DFT results

Tl3Np3PuSe8 (R-3m); r2SCAN+rVV10; ΔE_f: -1.41 eV/atom
K2NaPuBr6 (P2_1/c); r2SCAN+rVV10; ΔE_f: -1.94 eV/atom